C7H5NO5Pb [P21/c]; r²SCAN+rVV10; energy of formation -0.63 eV per atom